Computed values

Calculations on AlGaSe4Zn (I-4) with DFT-r2SCAN yield a largest shear thickness coupling k2 of 0.2 %, a largest clamped film e31f of 0.09 C/m² and a largest harvesting figure of 0.09 GPa.
Calculations on defect zinc-blende P4Si3 with DFT-r2SCAN yield a largest shear thickness coupling k2 of 0.1 %, a largest clamped film e31f of 0.10 C/m² and a largest harvesting figure of 0.09 GPa.
With r2SCAN+rVV10 and r2SCAN, we obtain for niobium oxide diiodide (C2) a largest shear thickness coupling k2 of 40.3 %, a largest clamped film e31f of 0.99 C/m² and a largest harvesting figure of 8.2 GPa.
Calculations on La2MgSe5Zn (Cmc21) with DFT-r2SCAN yield a largest shear thickness coupling k2 of 0.3 %, a largest clamped film e31f of 0.32 C/m² and a largest harvesting figure of 0.56 GPa.
Calculations on ZGP (P-4m2) with DFT-r2SCAN yield a largest shear thickness coupling k2 of 0.3 %, a largest clamped film e31f of 0.15 C/m² and a largest harvesting figure of 0.2 GPa.
With DFT-r2SCAN, we obtain for C2NiSr (Amm2) a largest shear thickness coupling k2 of 0.7 %, a largest clamped film e31f of 0.73 C/m² and a largest harvesting figure of 3.4 GPa.
With DFT-r2SCAN, we obtain for InAl3P4 (P-43m) a largest shear thickness coupling k2 of 0.0 %, a largest clamped film e31f of 0.01 C/m² and a largest harvesting figure of 0 GPa.
Calculations on Mg2ScWO6 (P1) with r2SCAN+U and HSE06 yield a largest shear thickness coupling k2 of 4.9 %, a largest clamped film e31f of 1.22 C/m² and a largest harvesting figure of 8.7 GPa.
Calculations on CuIrO6Sr (C2) with r2SCAN and HSE06 yield a largest shear thickness coupling k2 of 3.5 %, a largest clamped film e31f of 0.60 C/m² and a largest harvesting figure of 3.0 GPa.
With DFT-r2SCAN, we obtain for ordered Mg0.5Zn0.5S (Pna21) a largest shear thickness coupling k2 of 3.4 %, a largest clamped film e31f of 0.38 C/m² and a largest harvesting figure of 2.1 GPa.
With r2SCAN+U and HSE06, we obtain for O6TiV2 (Cm) a largest shear thickness coupling k2 of 6.3 %, a largest clamped film e31f of 2.02 C/m² and a largest harvesting figure of 18.3 GPa.
With DFT-r2SCAN, we obtain for ZnSnP2 (P-4m2) a largest shear thickness coupling k2 of 0.0 %, a largest clamped film e31f of 0.02 C/m² and a largest harvesting figure of 0 GPa.